Calculated properties

Hg4OF6 in Fd-3m
functional: DFT (r2SCAN)
net magnetization: 0.00 μ_B/atom

orthorhombic BaSi$_2$
functional: r2SCAN+rVV10
net magnetization: 0.00 μ_B/atom

Sc$_2$FeBeSi in C2/m, no. 12
functional: DFT (r2SCAN)
net magnetization: 0.30 μ_B/atom

CrWO$_4$ in P$\bar{1}$, no. 2
functional: DFT-PBE
net magnetization: 0.00 μ_B/atom

Cs$_4$Sn$_3$I$_2$Br$_{10}$ in C2/m, no. 12
functional: DFT (r2SCAN)
net magnetization: 0.00 μ_B/atom

PtPbBa₂O₆ in No. 225
functional: DFT-PBE
net magnetization: 0.06 μ_B/atom

LuTi$_4$C$_5$ in R$\bar{3}$m, no. 166
functional: DFT (r2SCAN)
net magnetization: 0.00 μ_B/atom

MoCl$_3$ in Fddd, no. 70
functional: r2SCAN+U+rVV10
net magnetization: 0.00 μ_B/atom